SnPb3MgS5 (R3m); BLYP (remark: doubtful: it includes the strain energy of another functional's geometry); formation energy: -0.71 eV/atom
Pb3SnTi12 (Imm2); SOGGA11 (remark: doubtful: it includes the strain energy of another functional's geometry); formation energy: -0.21 eV/atom
ScNiSn (Pnma); GAM (remark: doubtful: it includes the strain energy of another functional's geometry); formation energy: -0.46 eV/atom
Zr12C6As2PSe3 (P-62m); DFT-PBEsol; formation energy: -1.22 eV/atom